tetragonal PbSiN2 in I-42d, #122 / RPA@r²SCAN / E_f: -0.36 eV/atom
orthorhombic TaMoW6 in Cmmm, #65 / PET-OMat-S (machine-learned potential) / E_f: -0.05 eV/atom
tetragonal Mg2FeIr4Ge3 in P-4m2, #115 / r2SCAN / E_f: -0.35 eV/atom
Y8C2BiSb3 in Amm2 / LDA (remark: doubtful: it includes the strain energy of another functional's geometry) / E_f: -0.83 eV/atom